Calculated properties

According to PBE, MgHfSi$_{2}$O$_{7}$ in C2 has a frequency of the lowest Γ-point optical mode (negative values denote imaginary frequencies) of 86.27 cm-1.
According to r2SCAN, InAlAsP in P3m1 has a frequency of the lowest Γ-point optical mode (negative values denote imaginary frequencies) of 64.86 cm-1.